Compound; Space group; System; Theory; Remark; Result
Ru5Cu; P-62m, no. 189; on the lattice of Ru5Pt; PBEsol; -; "DOS within ~0.2 eV of EF 0.909 states/eV per atom; directionally averaged bare plasma frequency 4.163 eV; free-carrier plasma energy in the ab plane 4.050 eV; free-carrier plasma energy in the c direction 4.380 eV; direction-averaged ρλ 10.24 10⁻¹⁶ Ω m²; resistivity–mean free path product in the basal plane 10.96 10⁻¹⁶ Ω m²"
Zr5Mo; C2/m, no. 12; -; PBEsol; -; "DOS within ~0.2 eV of EF 1.299 states/eV per atom; G_Hill 39.16 GPa; Hill-averaged Young's modulus 104.3 GPa; Poisson's ratio (Hill) 0.332; longitudinal acoustic velocity (polycrystalline average) 4.611 km s⁻¹; vt (polycrystal) 2.311 km s⁻¹"
VS2 (vanadium disulfide); R3m, no. 160; -; rVV10; -; "DOS within ~0.2 eV of EF 0.496 states/eV per atom; mean Fermi velocity ⟨vF⟩ 1.576 10⁵ m/s; spin polarization near EF -62.76 %; highest spin magnetic moment among all atomic sites 0.775 μ_B"
La2ZnGa3Al4; P-4m2, no. 115; -; PBEsol; -; DOS within ~0.2 eV of EF 0.436 states/eV per atom
TaNb2Ge6; C222, no. 21; -; vdW-DF3-opt1; -; DOS within ~0.2 eV of EF 0.395 states/eV per atom
VCo2Zn; P4/mmm, no. 123; +4.5% shear strain between [110] and [001]; HSE06; -; "DOS within ~0.2 eV of EF 0.566 states/eV per atom; mean Fermi velocity ⟨vF⟩ 2.926 10⁵ m/s; E_strained − E_unstrained 6.168 meV per atom; τ_shear 3.937 GPa"
BaPt4Cd; F-43m, no. 216; -; LDA (VWN); -; DOS within ~0.2 eV of EF 0.758 states/eV per atom
PtAl5; P-3m1, no. 164; on the lattice of NiAl5; r2SCAN; -; DOS within ~0.2 eV of EF 0.339 states/eV per atom
Pt2CuAl6; P-3m1, no. 164; -; optB88-vdW; -; DOS within ~0.2 eV of EF 0.347 states/eV per atom
MgCu4In; F-43m; -; HSE06; -; DOS within ~0.2 eV of EF 0.389 states/eV per atom
Ti2NbSn; Ama2, no. 40; on the lattice of Ti2VSn; HSE06; doubtful: the average over energy may be far from the value at the Fermi level itself, and can even change the other way; DOS within ~0.2 eV of EF 0.970 states/eV per atom
Z phase (NbCrN); -; +4.5% shear strain between [100] and [001]; r2SCAN; -; "DOS within ~0.2 eV of EF 0.370 states/eV per atom; E_strained − E_unstrained 9.277 meV per atom; τ_shear 5.921 GPa"